Computed values

Calculations on a SnS2/HfNBr van der Waals heterostructure with HSE06 with r2SCAN's spin-orbit shift yield a calculated Eg(HfNBr) of 2.972 eV and a calculated Eg(SnS2) of 2.457 eV.

Calculations on PtTeSe on InSe with HSE06 with r2SCAN's spin-orbit shift yield a calculated Eg(InSe) of 2.388 eV and a calculated Eg(PtTeSe) of 1.131 eV.